compound & case & theory & shortest Cu–Cu bond length [Å] & longest Cu-Cu bond distance [Å] & bond length between surface Cu and adsorbate O [Å] \\
\hline
pristine copper (100) substrate & surface Cu atom (bonded to 8 Cu, and to O of the adsorbate; 0.1 Å above the adsorbate-free surface's top heavy atom) beside intact adsorbed EtOH, surface concentration Γ = 0.99 nm⁻² & r2SCAN+rVV10 & 2.53 & 2.57 & 2.16 \\